{"compound": "NiAs-type chromium antimonide", "space_group": "P63/mmc", "system": "spins ferromagnetic", "method": "WC", "total magnetic moment per atom [μB per atom]": 1.33}
{"compound": "Ba4FeNiO8", "space_group": "Pc", "method": "HSEsol", "total magnetic moment per atom [μB per atom]": 0.43}
{"compound": "MnFePt6", "space_group": "P4/mmm", "method": "BLYP", "total magnetic moment per atom [μB per atom]": 1.10}
{"compound": "La3Cr5PbO14 (lanthanum chromium lead oxide)", "space_group": "P321", "method": "DFT-r2SCAN", "total magnetic moment per atom [μB per atom]": 0.65}